Calculated properties

amorphous Ta2O5 with 4.7 OH/nm², reaction [C4H9S]* + MoO2Cl2 → Cl* + [C4H9S]MoO2Cl at a full inhibitor layer of butanethiol (bound by BuSH + OH* → C4H9S* + H2O; 3.1 per nm²), less one molecule per cell,, supercell area of 1.27 nm² by r2SCAN+rVV10 (remark: one patch of a glass that a learned potential made; the slab has a lower form) => Bader charge of the reacting Ta atom at the transition state 2.84 e, Bader charge of the reacting S atom at the transition state -0.52 e, Bader charge of the reacting Mo atom at the transition state 2.45 e, Bader charge of the reacting Cl atom at the transition state -0.58 e
dried amorphous SiO2 substrate with exposed, strained silicon sites and 1.4 × 10¹⁴ free OH groups per cm², surface Si atom (bonded to 3 O, and to F of the adsorbate; 1.7 Å below the adsorbate-free surface's top heavy atom) beside reacted NF3 (split into FNO (with O from the slab, with no bond to the surface) and 2 × F (on Si)), adsorbate coverage of 0.69 per nm² by PBEsol ΔSCF on r2SCAN+rVV10 geometries (remark: its lab check passed, but had no case like this; one small patch, and a learned potential made the glass; the surface is metastable, as it has a lower form; other products may be lower) => core-level Si 2p3/2 binding energy (from the vacuum level of the adsorbate-free surface, calibrated to one measured line) 109.21 eV, core-level Si 2p3/2 binding-energy shift (relative to the substrate's own line) 0.64 eV
VF4 (space group P21/c) by RPBE//rev-vdW-DF2 (remark: not checked against measurements; has imaginary modes; open d shells are described poorly without a U) => harmonic enthalpy of formation at 298 K (from solid V and F2 gas at 1 bar) -2.696 eV/atom
amorphous HfO2 with 6.7 OH per nm², reaction Hf(NMe2)4 → HfC8H24N4(H)* (in which the surface's O-H bond parts, with what it took from the surface in brackets; Hf(NMe2)4 = tetrakis(dimethylamido)hafnium) at a full inhibitor layer of pyrrole (bound by pyrrole + OH* → C4H4N* + H2O; 3.3 per nm²), less one molecule per cell,, 1.19 nm² cell, gas at 10 Pa by transition-state theory on r2SCAN+rVV10 (remark: not checked against measurements; from a constrained structure, not a true saddle; one patch of a glass that a learned potential made; with estimated vibrations) => log10 of the prefactor of the reaction from the adsorbed state in s⁻¹ (250 °C) 9.9, log10 of the rate constant of the reaction from the adsorbed state in s⁻¹ (250 °C) 12.8
monoclinic gallium oxide, Pt atom occupying a Ga lattice site (PtGa), Ga site, CN = 6 (O), d_avg = 2.00 Å, M = 1 μB (q = 0), 0 μB (q = -1) by HSE (remark: a lower electronic state was found; the host also self-traps holes; such energies were too low in their lab check) => vertical emission energy if radiative (hole capture at charge -1) 2.56 eV
Rh (rhodium) (space group Fm-3m, No. 225), substitutional Ru on the Rh site at the (111) intrinsic stacking fault by PBEsol on r2SCAN geometries (remark: not checked against measurements) => segregation energy (on the site nearest the fault plane, negative if bound) -0.048 eV
reaction IrCl3(g) + SiH4(g) → Ir(SiH3)Cl2(g) + HCl(g) by ωB97M-V//ωB97X-D3(BJ) (remark: not checked against measurements; strong spin-orbit coupling is left out) => transition-state enthalpy at 298 K (relative to the separated reactants, triplet path, step 2 of 2) -45.2 kJ/mol
amorphous form of InGaZnO4, Ga atom (bonded to 4 O; 3.68 Å from the defect) at an O vacancy holding two H (charge 0; as two H on metals; the missing O was bonded to 3 In and 1 Ga; nearest metals Ga at 1.7 Å, In at 2.1 Å, In at 2.3 Å, In at 2.6 Å and Zn at 3.4 Å) by r²SCAN (remark: such values missed their lab check; a learned potential made the glass) => quadrupole coupling C_Q of ⁷¹Ga 23.2 MHz, field-gradient asymmetry η 0.57
loss of one H atom from adsorbed Cu(C2H5) to the Cu(111) surface, leaving Cu(C2H4)* and H* by optB88-vdW//rev-vdW-DF2 (remark: this method puts whole depositions too far uphill) => reaction energy (each species adsorbed separately) -0.09 eV
a-In–Ga–Zn–O with cation ratio In:Ga:Zn = 1:1:2, Zn atom (bonded to 5 O; to 4 O without the defect; 2.49 Å from the defect) at interstitial H (charge +1; as a hydroxyl; nearest metals Ga at 2.4 Å, Zn at 2.5 Å, Zn at 2.6 Å, Zn at 2.8 Å and Ga at 2.9 Å) by LAK on r2SCAN geometries (remark: such values missed their lab check; a learned potential made the glass) => quadrupole coupling C_Q of ⁶⁷Zn -25.9 MHz
HF/hydroxylated m-ZrO2(-111), θ(HF) = 1.5 nm⁻², bridging OH before adsorption 4.5 nm⁻², cell area 1.33 nm² by HSE06//r2SCAN+rVV10 (remark: a rebuilt layer, which a real surface needn't reach) => shift of the vacuum level from the unmodified surface (against the potential deep in the slab) 0.11 eV
Si32C16O48H32 supercell representing OSG (SiCOH) with one CH2 bridge per three oxygen bridges, one Ar atom, deepest energy well in a single cell, centered 3.32 Å from the closest atom of the undisturbed matrix, with a closest contact of 3.33 Å between Ar and H by r2SCAN on r2SCAN+rVV10 geometries (remark: not checked against measurements; the glass is a bond-switching model) => solution energy (from the free gas, negative if bound) -0.08 eV
cubic boron arsenide, Cr in an interstitial position (Cr_i), atoms exchanged with reservoirs of the pure elements by rev-vdW-DF2 with HSE06 band edges (remark: a lower state may be missing; not checked against measurements) => formation energy with Fermi level in mid gap 3.75 eV, most stable charge with Fermi level in mid gap 0.00 e
gas-phase reaction SbEt3 → SbEt2 + Et by ωB97M(2)//PBE0-D3(BJ) => bond dissociation enthalpy at 298 K 241.8 kJ/mol
pristine MgO (100) facet, Si atom (bonded to 3 H and N; one of 2 alike) of intact adsorbed trisilylamine, adsorbate coverage of 0.71 per nm² by r2SCAN on r2SCAN+rVV10 geometries (remark: at best metastable, as a reacted form is lower) => Bader charge of Si (ground state) 2.74 e, Bader charge of Si (with the core hole, counting its charge) 2.02 e, adsorbate's gain of Bader electrons with the core hole (which overstates the charge transfer) 0.15
C interstitial at the asymmetric 86° (8 -9 1 5)/(4 -3 -1 -15) grain boundary in hcp Ru, rank 17 among 84 sites, lowest MLIP energy first, solute density 0.97 nm⁻² by r²SCAN => shortest C-Ru distance 1.98 Å, Bader charge of the C solute -0.79 e, Voronoi volume of the C solute 9.9 Å³
layered hexagonal (held flat) GaN with Zn on 4.17% of the cation sites and Si on 4.17% of the cation sites, stress-free, one quasi-random Ga44Zn2Si2N48 cell by HSE06 on r2SCAN+rVV10 geometries (remark: not checked against measurements) => highest filled level relative to the wurtzite phase's (aligned at the anions) 0.36 eV, lowest empty level relative to the wurtzite phase's (aligned at the anions) -0.05 eV
bare W(110) vs. amorphous Si3N4, NH2 and NH densities 4.3 and 4.3 nm⁻², initial uptake of MoCl5 after the inhibitor pyrrole (100 Pa; a full layer wherever it stays), 10 Pa precursor partial pressure by transition-state theory on optB88-vdW//r2SCAN+rVV10 (no better than guessing on published processes) (remark: r2SCAN+rVV10 missed its lab check on sticking probabilities; first steps on ideal surfaces, not a film's selectivity; one patch of a glass that a learned potential made; the slab has a lower form; this approach missed its lab check on selectivity; uptake on Si3N4 is rough; uptake on W(110) is rough) => log10 of the uptake rate on W(110) over that on Si3N4 (250 °C) 0.0, log10 of the uptake rate on W(110) over that on Si3N4 (550 °C) -1.6
In in place of one Ir atom 2.2 Å below the Ir(111) surface by r2SCAN+rVV10 on rescaled rev-vdW-DF2 geometries (remark: the same calculation in rev-vdW-DF2 missed its lab check on pure metals) => substitution energy (In taken from gaseous InH3 minus 3/2 H2, Ir returned to solid Ir) -1.77 eV, segregation energy (from the like site 4.4 Å deep, negative if this site is favored) -0.33 eV
the gas-phase dissociative electron attachment e⁻ + SiMe3Et → SiMe3 + C2H5⁻ by PBE0-D3(BJ)//ωB97X-D3(BJ) (remark: not checked against measurements) => thermochemical threshold energy at 0 K 3.96 eV
beta-silicon nitride, Sb atom occupying a N lattice site (SbN), charge -1, spin 1/2, on the N site with 3 Si at a mean 1.74 Å, about Cs symmetry, nucleus: N with 3 Si at 1.71 to 1.73 Å, 4.51 Å from the atom with the most spin, mean of 2 alike by HSE (remark: this charge is never the stable one) => principal ¹⁴N hyperfine value (smallest in size) 4.54 MHz, principal ¹⁴N hyperfine value (middle in size) 4.62 MHz, principal ¹⁴N hyperfine value (largest in size) 5.54 MHz, core-polarization part of the isotropic ¹⁴N hyperfine coupling -0.14 MHz
TiO2 (rutile), (111) film at +3% biaxial strain, space group Cc, the ideal rutile cell's axes a ≤ b, single domain at 0 K and fixed strain by r2SCAN+rVV10 with PBEsol's Born charges and ε∞ (remark: this method missed its lab check; functionals disagree on how polar it is; the cell is polar, so this may be a frozen ferroelectric's response; undoped rutile TiO2 comes out much too soft) => permittivity between fields of ±1 MV/cm (normal to the film) 187, polarization induced by 1 MV/cm (normal to the film, in the stiffer sense) 14.89 μC/cm², energy density stored at 1 MV/cm (normal to the film, in the stiffer sense) 7.00 J/cm³
initially clean Si(100)-p(2×2) with buckled dimers after adsorption of 1.7 H atoms per nm², removal of one surface atom as SiH(g), cell area 1.18 nm² by rev-vdW-DF2//r2SCAN+rVV10 (remark: not checked against measurements; an upper bound) => removal energy (at the easiest site found, with any ligands taken from the surface) 6.32 eV
amorphous In-Ga-Zn oxide (In:Ga:Zn = 1:4:1), O atom (bonded to 3 Ga; 2.66 Å from the defect) at interstitial H (charge -1; as a hydroxyl; nearest metals Ga at 2.4 Å, Ga at 2.4 Å, Ga at 2.4 Å, Ga at 2.5 Å and Ga at 2.8 Å) by r²SCAN (remark: such values missed their lab check; a learned potential made the glass; it may ionize in a larger cell; metals trap two of the electrons, and in HSE06 such forms are almost never as stable as charge +1) => quadrupole coupling C_Q of ¹⁷O 5.99 MHz, field-gradient asymmetry η 0.34
Al/Ta co-substituted Pca2₁ HfO2 (Al on 6.25% of cation sites, Ta on 6.25% of cation sites), (001) film, -2% epitaxial strain, one Hf28Al2Ta2O64 SQS supercell by r2SCAN+rVV10 => mean Born effective charge of Al 3.42 e, mean Born effective charge of Hf 5.20 e, mean Born effective charge of Ta 6.11 e, mean Born effective charge of O -2.57 e
aqueous conversion of [Sn(C2H4O7P2)(H2O)2]²⁻ (distorted seesaw, singlet, ligand bound by 2 phosphoryl O, protonated at alcohol O) to [Sn(C2H5O7P2)(OH)]²⁻ (trigonal pyramidal, singlet, ligand bound by 2 phosphoryl O, protonated at alcohol O and phosphoryl O), balanced by liquid water; ligand, in any protonation state: 1-hydroxyethane-1,1-diphosphonate by PBE0-D3(BJ)/SMD//B3LYP-D4 with no outer waters (remark: not checked against measurements) => standard Gibbs energy change at 25 °C -3.9 kJ/mol
electron-impact dissociative attachment of CBrI gas forming CBr and I⁻ by ωB97M-V//ωB97X-D3(BJ) (remark: not checked against measurements) => thermochemical threshold energy at 0 K -1.01 eV
CH3C(a) → CH2C(a) + H(a) on RhAl(110)-Al/Rh by rev-vdW-DF2 (remark: not checked against measurements) => reaction energy (each species adsorbed separately) -0.04 eV
the reaction BCl* → B* + Cl* on Mo(111) by RPBE//rev-vdW-DF2 (remark: the saddle has no imaginary mode on a rigid slab; the saddle is mainly another motion than the bond's breaking) => activation barrier from the adsorbed reactant 0.05 eV
clean (0001) face of Al2O3 in the alpha phase, N atom (in C8H24N4Ta; bonded to 2 C and Ta; one of 2 alike) of reacted Ta(NMe2)5 (split into C8H24N4Ta (on Al and O) and C2H6N (on Al)), adsorbate coverage of 0.73 per nm² by HSE06 ΔSCF on r2SCAN+rVV10 geometries (remark: its lab check passed, but had no case like this; other products may be lower) => core-level N 1s binding energy (from the vacuum level of the adsorbate-free surface, calibrated to one measured line) 403.93 eV
C2H5(a) → C2H4(a) + H(a) on CoSi(100)-Co/Si by r2SCAN+rVV10//rev-vdW-DF2 (remark: the same calculation in rev-vdW-DF2 missed its lab check; the slab's lower magnetic state isn't used) => activation barrier from the adsorbed reactant 0.70 eV
wurtzite ZnO containing 50 at.% magnesium relative to total cations, (0001) film, +3% epitaxial strain, one Zn24Mg24O48 SQS supercell by GGA-PBEsol (remark: the same calculation in r2SCAN+rVV10 missed its lab check) => optical permittivity perpendicular to c 3.80, optical permittivity along c 3.91